First-principles data

With DFT-PBEsol, we obtain for cadmium silicon diphosphide chalcopyrite (-0.75% (001) biaxial strain) a mean atomic volume of 21 Å^3/atom.